| Compound | Space group | Case | Functional | Remark | Result |
|---|---|---|---|---|---|
| S at the Σ5 (210)[001] symmetric tilt grain boundary in bcc W | - | substituting for W, 1.11 solute atoms per nm² | r²SCAN + Landauer transport | this method missed its lab check on pure metals' clean boundaries; may not be converged | excess specific resistance relative to the clean boundary 0 fΩ m²; areal resistance 1.41 fΩ m²; electron reflection coefficient R (mean) 54.6 %; G/A (Landauer) 0.3867 ×10¹⁵ S/m² |
| WC | No. 187 | interstitial phosphorus atom ($\mathrm{P_{i}}$), another low-energy configuration, P with 3 neighboring C, 1.68 Å from the closest C site of the perfect crystal | DFT (r2SCAN) | rough, from a coarse k-mesh | relaxation volume 11.7 Å3 |
| antipolar orthorhombic (Pbca) Hf0.5Zr0.5O2 with Eu on 18.8% of the cation sites and compensating vacancies on 4.69% of the O sites | - | stress-free, one quasi-random Hf13Zr13Eu6O61 cell | DFT (LDA) | not checked against measurements; the antipolar phase is strongly distorted; a more distorted form of the stress-free antipolar phase is lower | short lattice constant of the pseudocubic cell 5.071 Å; intermediate pseudocubic lattice constant 5.105 Å; longest pseudocubic axis 5.185 Å |
| cubic BN | - | chromium-on-boron substitution ($\mathrm{Cr_{B}}$), charge 0, spin 3/2, about C2v symmetry, nucleus: B with 4 N at 1.53 to 1.59 Å, 2.55 Å from the atom with the most spin, mean of 4 alike | DD-PBE0 on HSE06 geometries | - | isotropic ¹¹B hyperfine coupling constant 4.01 MHz; b(¹¹B) (A∥ = a + 2b) 1.48 MHz; nuclear quadrupole coupling constant of ¹¹B 0.36 MHz; net unpaired spin inside the atomic Voronoi polyhedron 0.010 electrons |
| hydroxylated monoclinic HfO2(001), with 7.6 bridging OH per nm² | - | band of the O-H stretch of hydrogen-bonded OH bonded to two Hf (the 2nd highest in wavenumber of 3 such; one mode per cell) at the reacting site before the step O-H* + (O)2HfCl2* → (O)3HfCl* + HCl (earlier: HfCl4 binds at O-H and loses Cl as HCl, then the grafted group loses Cl as HCl to another O-H; one surface proton had also moved), 1.1 nm² cell | r²SCAN+rVV10 | - | average length of the bonds undergoing the stretching vibration 0.986 Å; k$_∥$ (Cartesian, interatomic, along the bond) 38.2 eV/Å²; hydrogen-bonding distance r(H···O) 1.88 Å |
| surface reaction SiH$_3$CH$_3$* → SiH$_2$CH$_3$* + H* on silicon-terminated CoSi$_2$(111) precovered with 3.6 CO/nm² | - | supercell area of 1.12 nm² | harmonic transition-state theory on rev-vdW-DF2 | this method missed its lab check on clean surfaces' barriers; any barrier to entering the layer is left out | log10 of the reactive uptake coefficient at 300 °C, excluding site blocking by the layer -4.8 |
| gaseous La(NHMe)3⁻ | - | doublet, anion of: tris(methylamido)lanthanum | ωB97X-D3(BJ) | - | center-to-ligand La-N separation 2.337 Å; narrowest N–La–N angle 110 deg; largest ∠N–La–N 111 deg |
| Ir(100) with adsorbed Ir(CH$_2$CHCH) | - | - | optB88-vdW//rev-vdW-DF2 | the same calculation in rev-vdW-DF2 missed its lab check | formation energy w.r.t. Ir(s) + CH$_4$(g) + H$_2$(g) 2.44 eV |
| gas-phase protolysis Pt(CH3)2(cod) + CH3CH2OH → Pt(CH3CH2O)(CH3)(cod) + CH4 | - | cod: 1,5-cyclooctadiene | ωB97M-V//ωB97X-D3(BJ) | this method missed its lab check on transition metals' reaction enthalpies | Δ$_r$H(298 K) -27.5 kJ mol⁻¹; molar Gibbs energy change on reaction at 100 °C and a pressure of 1 bar -13.1 kJ mol⁻¹; molar Gibbs energy change on reaction at 200 °C and a pressure of 1 bar -8.6 kJ mol⁻¹; molar Gibbs energy change on reaction at 300 °C and a pressure of 1 bar -3.9 kJ mol⁻¹; molar Gibbs energy change on reaction at 400 °C and a pressure of 1 bar 0.9 kJ mol⁻¹ |
| aqueous cleavage of the Si-C bond of Si(OH)-CH2 at a corner of the cage Si4(CH2)6, whose other corners bear H (a cluster model of SiC) by acid hydrolysis with H3O⁺ | - | 3 additional explicit water molecules, 1 M etchant, dissociative pathway | r²SCAN-D4/SMD//B3LYP-D4 | this method missed its lab check; probably too high, as the hydronium must stay beside the bond | Gibbs free energy of the reactant complex relative to the separated reactants at 25 °C 24.7 kJ mol⁻¹; Gibbs energy of the first transition state relative to the separated reactants (Si-C breaks and 3 H transfers, 25 °C) 145.3 kJ/mol; intermediate-state free energy ΔG measured from the separate reactants at 25 °C (bond ruptured, nothing bound in its place) 62.2 kJ mol⁻¹; free energy of the product complex with respect to the isolated reactants at 25 °C -42.7 kJ mol⁻¹ |
| wurtzite GaN | P63mc | Fe on Ga's site next to P on N's site, charge 0, C3v symmetry, local vibrational mode: the 2nd highest of 2, mainly a stretch of Fe-P, in a phonon gap | DFT (r2SCAN) | - | mode kinetic energy fraction on the defect P 0.72; fraction of the mode's kinetic energy on a Fe atom 2.22 Å from the defect's P atom 0.15; largest single-atom fractional contribution to the mode kinetic energy among the 3 Ga neighbors 2.21 Å away from the P of the defect 0.03; fraction of the mode's kinetic energy on a Ga atom 2.21 Å from the defect's P atom (2nd largest fraction among 3 such atoms) 0.03; kinetic energy fraction of the mode localised on the 3rd largest contributor of the 3 Ga neighbours at 2.21 Å from the defect P 0.02; inclination to the c axis of the motion of the phosphorus atom in the defect 2 deg |
| Si(111), with one F on each top Si atom | - | Cl atom (in C2H6AlCl; bonded to Al, and to Si of the surface) of reacted AlMe2Cl (turned into C2H6AlClF (with F from the slab, on Si)), coverage 0.87 per nm² | r²SCAN ΔSCF on r²SCAN+rVV10 geometries | its lab check passed, but had no case like this; an idealized termination; other products may be lower | Cl 2p3/2 BE (vs. E$_{vac}$ of the adsorbate-free surface, one-point calibration to experiment) 206.03 eV |
| gaseous Ir(Me-amd)(CO) | - | name: carbonyl(N,N'-dimethylacetamidinato)iridium | binary-encounter-Bethe (BEB) theory on G0W0 levels//ωB97X-D3(BJ) | not checked against measurements | total electron ionization cross section at 50 eV 26.1 Å²; total electron ionization cross section at 70 eV 27.4 Å²; total electron ionization cross section at 100 eV 26.6 Å²; total electron ionization cross section at 200 eV 21.3 Å²; total electron ionization cross section at 500 eV 12.6 Å²; total electron ionization cross section at 1000 eV 7.66 Å² |
| regular Hf–O bond near the HfO$_2$/Si(001) interface | - | 1.7 Å into the amorphous HfO2 from interface 1, the upper (001) face of Si against HfO2, total charge 0, reaction: among the atoms of Hf-O + H2O, a step that breaks Si-O, Hf-O and O-H and forms Si-O, Si-O and O-H | DFT (r2SCAN) | one path at one site in one model; a more direct path may be much lower; more than one step, with one saddle converged; only H's modes are counted, with one too many at the saddle; not checked against measurements | change in forward barrier height due to zero-point energy, for hydrogen -0.030 eV; zero-point energy correction to the forward activation energy, with deuterium -0.021 eV; zero-point vibrational energy correction to the reverse activation barrier, ordinary hydrogen (¹H) -0.009 eV; zero-point energy correction to the reverse barrier for deuterium -0.006 eV; reaction ZPE change, products minus reactants, with ¹H -0.021 eV; ZPE correction to the reaction energy (D) -0.015 eV |
| one Si atom on suspended 1H-WSe$_2$ monolayer with a closest-spaced top–bottom pair of Se vacancies | - | at the maximum of the minimum-energy path through the sheet | r²SCAN+rVV10 | bonds of the sheet break open | highest harmonic wavenumber of the guest with the sheet frozen 477 cm^-1; harmonic frequency of the adsorbate's 2nd highest mode (frozen substrate) 473 cm^-1; harmonic vibrational frequency of the guest, 3rd highest, sheet atoms fixed, negative = imaginary -267 cm^-1 |
| a-InGaZnO (In:Ga:Zn = 4:1:1) | - | O atom (bonded to 3 In and 1 Zn; 2.89 Å from the defect) at interstitial H (charge -1; as a hydroxyl; nearest metals In at 2.6 Å, In at 2.7 Å, In at 2.8 Å, Zn at 3.2 Å and In at 3.2 Å) | DFT (r2SCAN) | not checked against measurements; a learned potential made the glass; it may ionize in a larger cell; metals trap two of the electrons, and in HSE06 such forms are almost never as stable as charge +1; without the cell's charged background, about 0.2 eV higher per unit of positive charge; with the core hole its sign may differ | initial-state O 1s core-level shift (CLS) from the mean O binding energy in the defect-free film 0.18 eV; initial-state contribution to the O 1s binding energy shift, referenced to the same atom with no defect present -0.03 eV |
| CH$_2$CHCH$_2$(ads) → CH$_2$CHCH(ads) + H(ads) on TiN(100) with mixed N/Ti termination | - | - | rev-vdW-DF2 | not checked against measurements | ΔE$_{rxn}$ (species adsorbed separately) 1.73 eV |
| CH2CH2OH adsorbed on Mo(110) precovered with 1.1 PhMe per nm² | - | supercell area of 1.75 nm² | optB88-vdW//rev-vdW-DF2 | the same calculation in rev-vdW-DF2 missed its lab check on clean surfaces | ΔE$_{form}$ with CH$_4$, H$_2$O and H$_2$ gases as the energy reference 0.98 eV |
| cubic La$_2$O$_3$ | No. 206 | aluminum-on-lanthanum substitution ($\mathrm{Al_{La}}$), Wyckoff position 24d, coordinated by 6 O at an average distance of 2.45 Å | hybrid DFT (HSE06) | - | minimum Al–O interatomic distance in charge state -2 1.84 Å; aluminum displacement from the lattice site in the -2 charge state 1.36 Å |
| O-precovered Ru(0001) (0.25 ML, hcp sites, 2×2) | - | O atom (bonded to N) of intact adsorbed Co(CO)3(NO), surface coverage 0.99 nm⁻² | PBEsol ΔSCF on r²SCAN+rVV10 geometries | its lab check passed, but had no case like this | O 1s core-level binding energy relative to E$_F$ (calibrated against one experimental peak) 532.72 eV |
| polar orthorhombic (Pca21) Hf0.5Zr0.5O2 with Ga on 12.5% of the cation sites and compensating vacancies on 3.12% of the O sites | - | clamped to the polar phase's (001) plane at +2% biaxial strain, in its own lowest orientation, one quasi-random Hf14Zr14Ga4O62 cell | r²SCAN+rVV10 | - | effective coordination number around O 3.1; average bond length l$_{av}$ of O 2.104 Å |
| clean Rh(111) | - | Cl atom (bonded to 3 Rh of the surface) of the adsorbed product of the step MoOCl4 → MoOCl3* + Cl*, surface coverage 1.01 nm⁻² | RPBE ΔSCF on r²SCAN+rVV10 geometries | not checked against measurements; the product may have lower forms | Cl 2p3/2 BE shift (after adding the work function of the surface without adsorbates, reference: Cl attached to Mo in MoOCl$_4$ vapor) -2.13 eV |
| amorphous In-Ga-Zn oxide (In:Ga:Zn = 1:3:6) | - | Ga atom (bonded to 5 O; 3.46 Å from the defect) at an O vacancy holding one H (charge +1; as H on metal; the missing O was bonded to 4 Zn; nearest metals Zn at 1.8 Å, Zn at 2.1 Å, Zn at 2.7 Å, Zn at 2.8 Å and Ga at 3.5 Å) | LAK on r²SCAN geometries | such values missed their lab check; a learned potential made the glass | gallium-71 quadrupolar coupling C_Q 8.3 MHz |
| the reaction Si2Cl6* → SiCl2SiCl3* + Cl* on Ni/Si-terminated NiSi(111) precovered with 1.9 dmap per nm² | - | 1.54 nm² cell, dmap: 1-dimethylamino-2-propoxide | harmonic transition-state theory on optB88-vdW//rev-vdW-DF2 | the same calculation in rev-vdW-DF2 missed its lab check on clean surfaces' barriers; the layer has a lower arrangement that the search missed; the saddle is mainly another motion than the bond's breaking; may be too fast, as any rise to the separated fragments isn't counted | log10 of the forward rate constant in s⁻¹ at 200 °C 8.4; log10 of the forward rate constant in s⁻¹ at 300 °C 9.0; log10 of the forward rate constant in s⁻¹ at 400 °C 9.5; log10 of the reactive uptake coefficient at 300 °C, excluding site blocking by the layer -1.5 |
| C$_2$H$_2$ on the Al-terminated (110) surface of D0₂₃ ZrAl$_3$ | - | - | rev-vdW-DF2 | this method missed its lab check on binding energies | G$_{ads}$ (harmonic), 10 Pa, 200 °C -1.26 eV; G$_{ads}$ (harmonic), 10 Pa, 300 °C -1.00 eV; G$_{ads}$ (harmonic), 10 Pa, 400 °C -0.74 eV |
| dimerized Ge(100) slab (2×1 reconstruction, one terminal H per dimer atom) | - | band of the antisymmetric deformation of CH3 bonded to C (2 modes per cell) at the reacting site after the step Ge-H* + Hf(NEtMe)4 → Ge-NEtMe* + HfH(NEtMe)3, 1.3 nm² surface cell | r²SCAN+rVV10 | not checked against measurements; the product may have lower forms | IR intensity per cell with the field normal to the surface 3.4 km/mol |
| TaP | No. 109 | free-standing 1.14 nm thick (001) film, asymmetric slab of 8 atomic layers, ordered F adlayer (9 atoms/nm²) on the Ta-terminated top surface, 300 K, transport along the higher-conductivity in-plane <100> direction | DFT (r2SCAN) | not checked against measurements | ballistic conductance per unit width 6.96 G₀/nm; Sharvin conductance per unit cross section G$_{Sh}$/A 0.473 ×10¹⁵ S/m²; conductance per unit cross section relative to bulk in the ballistic limit 9.27; conductivity relative to bulk at the same constant relaxation time 8.30 |
| Mo vacancy near the interface of amorphous SiO$_2$ on monolayer MoS$_2$ | - | 3.1 Å into the monolayer MoS2 from interface 2, at a site bonded to 6 S, Fermi level at the VBM of monolayer MoS2, against bcc Mo | r²SCAN+rVV10 | one site in one model; includes a wider rearrangement of the stack; the carrier is trapped on other atoms nearby; not converged with the cell's size; not checked against measurements | formation energy (q = 0) 7.54 eV |
| wurtzite CdS | P63mc | Rh on Cd's site | hybrid DFT (HSE06) | - | minimum stable charge state 0.00 e |
| single interstitial Ru atom in a-W$_{50}$Si$_{20}$N$_{30}$ | - | atom relaxed after insertion at the largest voids, unweighted mean over sites | RPBE on r²SCAN geometries | not checked against measurements; a learned potential made the glass; an estimate, as the glass settled further at some sites | heat of solution relative to bulk Ru 0.43 eV |
| amorphous In-Ga-Zn oxide (In:Ga:Zn = 1:4:1) | - | O atom (neighbours Ga at 1.83 Å (which has 4 O), Ga at 1.99 Å (5 O), Zn at 2.09 Å (4 O); 3.23 Å from the defect) at an O vacancy (charge 0; the missing O was bonded to 2 Ga and 1 Zn; nearest metals Zn at 1.3 Å, Ga at 1.5 Å, Ga at 2.9 Å, Ga at 3.2 Å and Ga at 3.3 Å) | DFT (r2SCAN) | not checked against measurements; a learned potential made the glass; with the core hole its sign may differ | initial-state O 1s core-level shift (CLS) from the mean O binding energy in the defect-free film -0.22 eV; initial-state contribution to the O 1s binding energy shift, referenced to the same atom with no defect present -0.59 eV |
| MoO$_2$Cl$_2$* → MoO$_2$Cl* + Cl* on the Si-terminated tetragonal MoSi$_2$(112) surface with 4.0 N(CH$_3$)$_2$/nm² preadsorbed | - | supercell area of 1.24 nm² | harmonic transition-state theory on rev-vdW-DF2 | this method missed its lab check on clean surfaces' barriers; the surface itself rearranges; it may split as it lands; the saddle has no imaginary mode on a rigid slab; may be too fast, as any rise to the separated fragments isn't counted | log10 of the forward rate constant in s⁻¹ at 200 °C 10.7; log10 of the forward rate constant in s⁻¹ at 300 °C 11.0; log10 of the forward rate constant in s⁻¹ at 400 °C 11.3 |